Simulation summary

[PBEsol on r2SCAN geometries] Ni2Al3 in P-3m1, Ru-on-Al substitution, most favorable crystallographically distinct site, rich conditions limited only by the pure elements or spontaneous vacancies, no other intermetallics or compounds included (remark: not checked against measurements): Ru impurity formation energy in the Ni-rich limit, referenced to bulk Ru = 1.03 eV, Ru impurity formation energy in the Al-rich limit, referenced to bulk Ru = 2.07 eV
[DD-r2SCAN + one-dimensional multiphonon theory with HSE06 coupling] Si (elemental silicon), substitutional Ge neighboring a native Si interstitial, net magnetization 1 μB (q = +1), 0 μB (q = 0), metastable geometry for q = 0 (remark: one charge is never the lowest (negative U); it has rearranged away from the named sites; one vibration describes it poorly; from an extrapolated curve; other routes probably dominate; such values missed their lab check badly, and real capture can be far faster): direct MPE electron capture cross section at room temperature (initial charge +1) = 1.3e-15 cm²
[collision-limit rate theory on ωB97M-V//ωB97X-D3(BJ)] the gas-phase protolysis Ru(CH3O)F4 + CH3OH → Ru(CH3O)2F3 + HF (remark: this method missed its lab check on rates; no saddle was found, and the real rate may be far lower; a ground state's spin is unsure; needs a change of spin, so may be far slower): log10 of an upper bound on the rate constant in cm³ molecule⁻¹ s⁻¹ (100 °C, quartet path, high-pressure limit) = -9.4, log10 of an upper bound on the rate constant in cm³ molecule⁻¹ s⁻¹ (200 °C, quartet path, high-pressure limit) = -9.4, log10 of an upper bound on the rate constant in cm³ molecule⁻¹ s⁻¹ (300 °C, quartet path, high-pressure limit) = -9.4, log10 of an upper bound on the rate constant in cm³ molecule⁻¹ s⁻¹ (400 °C, quartet path, high-pressure limit) = -9.5
[r2SCAN meta-GGA] amorphous 3:2:1 indium-gallium-zinc oxide, O atom (bonded to 1 In and 2 Ga; 3.36 Å from the defect) at an O vacancy (charge +2; the missing O was bonded to 1 In and 2 Ga; nearest metals In at 2.3 Å, Ga at 2.3 Å, Ga at 2.4 Å, In at 2.9 Å and In at 3.4 Å) (remark: such values missed their lab check; a learned potential made the glass; includes a lasting rearrangement of the glass): ¹⁷O QCC (C_Q) = 5.54 MHz, asymmetry parameter of the nuclear quadrupole interaction = 0.54